## additional N atom in a-Ti35Al15N50, average over simulation cells, zero-point energy not included
DFT-r2SCAN results
remark: not checked against measurements; an unconverged hop may be higher; exchange with the host's own atoms wasn't searched, and may be easier; for H in metallic glasses such barriers are mostly above the measured ones; a learned potential made the glass
permeability activation energy EΦ per atom referenced to N2(g): 1.14 eV
activation energy for diffusion: 3.36 eV

## additional O atom in a-NbN, single cell, bottleneck of the minimum-barrier percolating pathway, d(Nb) = 1.97, 2.06, 2.10, 2.35 Å, no zero-point correction
RPBE on rescaled r2SCAN geometries results
remark: not checked against measurements; for H in metallic glasses such barriers are mostly above the measured ones; a learned potential made the glass
per-atom activation energy of the permeation coefficient with spin-triplet O2 gas as the reference: -0.70 eV

## an extra S atom in amorphous Ti42Si8N50, in one cell, at the highest saddle of the easiest endless path, with nearby atoms Ti 2.36, Ti 2.54, N 2.55, Ti 2.56, N 2.64, Ti 2.67, Ti 2.74, Ti 2.98 Å away, without zero-point energy
RPBE on rescaled r2SCAN geometries results
remark: not checked against measurements; for H in metallic glasses such barriers are mostly above the measured ones; a learned potential made the glass
per-atom activation energy of the permeation coefficient with spin-triplet S2 gas as the reference: 2.67 eV

## additional C atom in a-W4N, in one cell, at the highest saddle of the easiest endless path, with nearby atoms W 1.93, W 1.98, W 2.18, W 2.23, W 2.36 Å away, without zero-point energy
DFT-r2SCAN results
remark: not checked against measurements; for H in metallic glasses such barriers are mostly above the measured ones; a learned potential made the glass
apparent activation energy of permeation per atom, diamond reference: 1.84 eV
activation energy for diffusion: 2.93 eV

## an extra Cl atom in amorphous Ta4N, in one cell, at the highest saddle of the easiest endless path, with nearby atoms Ta 2.26, Ta 2.26, Ta 2.40, Ta 2.44 Å away, without zero-point energy
RPBE on rescaled r2SCAN geometries results
remark: not checked against measurements; for H in metallic glasses such barriers are mostly above the measured ones; a learned potential made the glass
permeability activation energy EΦ per atom referenced to Cl2(g): 2.47 eV

## an extra H atom in amorphous Ta50C25N25, mean over cells, without zero-point energy
PBEsol on rescaled r2SCAN geometries results
remark: not checked against measurements; the chain of hops may not join up in DFT; a cell of the glass isn't fully settled; the settled glass's own saddles weren't calculated, which makes the barrier unsure; for H in metallic glasses such barriers are mostly above the measured ones; a learned potential made the glass
permeability activation energy EΦ per atom referenced to H2(g): 0.87 eV
activation energy for diffusion: 1.45 eV

## an extra Ar atom in amorphous Ta36Si14N50, in one cell, at the highest saddle of the easiest endless path, with nearby atoms N 2.44, N 2.45, Ta 2.48, Ta 2.55, Si 2.59, N 2.63, Si 2.67, N 2.74, N 2.76, Ta 2.95, Ta 3.01 Å away, without zero-point energy
DFT-r2SCAN results
remark: not checked against measurements; one hop may have a higher saddle; for H in metallic glasses such barriers are mostly above the measured ones; a learned potential made the glass
Q_perm per atom, from Ar gas: 7.79 eV
activation energy for diffusion: 4.58 eV

## an extra B atom in amorphous TiN, in one cell, at the highest saddle of the easiest endless path, with nearby atoms N 1.43, Ti 2.33, Ti 2.36, Ti 2.38, Ti 2.38, Ti 2.76, Ti 2.84 Å away, without zero-point energy
RPBE on rescaled r2SCAN geometries results
remark: not checked against measurements; an unconverged hop may be higher; for H in metallic glasses such barriers are mostly above the measured ones; a learned potential made the glass
activation energy of permeation per atom, relative to α-rhombohedral B: 1.98 eV

## an extra Cl atom in amorphous Ta50N32O18, mean over cells, without zero-point energy
RPBE on rescaled r2SCAN geometries results
remark: not checked against measurements; a cell of the glass isn't fully settled; the settled glass's own saddles weren't calculated, which makes the barrier unsure; an unconverged hop may be higher; leaves out a cell with no converged saddle; for H in metallic glasses such barriers are mostly above the measured ones; a learned potential made the glass
permeability activation energy EΦ per atom referenced to Cl2(g): 3.24 eV

## additional Ar atom in a-Ti35Si22N43, in one cell, at the highest saddle of the easiest endless path, with nearby atoms Ti 2.49, N 2.51, Ti 2.52, N 2.56, Si 2.56, Si 2.63, N 2.68, N 2.68, N 2.78, Ti 3.00 Å away, without zero-point energy
DFT-r2SCAN results
remark: not checked against measurements; for H in metallic glasses such barriers are mostly above the measured ones; a learned potential made the glass
Q_perm per atom, from Ar gas: 7.53 eV

## additional N atom in a-Ti35Si22N43, single periodic cell, highest barrier point of the easiest cell-spanning diffusion path, surrounded by Si at 1.71 Å, Ti at 1.92 Å, Ti at 2.15 Å, static energies without ZPE
DFT-r2SCAN results
remark: not checked against measurements; exchange with the host's own atoms wasn't searched, and may be easier; for H in metallic glasses such barriers are mostly above the measured ones; a learned potential made the glass
permeability activation energy EΦ per atom referenced to N2(g): 1.23 eV

## additional N atom in a-Ta75Si25, average over simulation cells, zero-point energy not included
RPBE on rescaled r2SCAN geometries results
remark: not checked against measurements; for H in metallic glasses such barriers are mostly above the measured ones; a learned potential made the glass
permeability activation energy EΦ per atom referenced to N2(g): -0.04 eV

## additional F atom in a-Ta4N, without zero-point correction, top of the lowest-barrier long-range migration path in one cell, tantalum neighbors at 1.99, 2.02 and 2.07 Å
RPBE on rescaled r2SCAN geometries results
remark: not checked against measurements; for H in metallic glasses such barriers are mostly above the measured ones; a learned potential made the glass
permeability activation energy EΦ per atom referenced to F2(g): -0.60 eV

## an extra B atom in amorphous Al60Ti40, in one cell, at the highest saddle of the easiest endless path, with nearby atoms Al 2.13, Al 2.18, Ti 2.23, Ti 2.46, Ti 2.55, Ti 2.58 Å away, without zero-point energy
RPBE on rescaled r2SCAN geometries results
remark: not checked against measurements; a learned potential made the glass
activation energy of permeation per atom, relative to α-rhombohedral B: 1.21 eV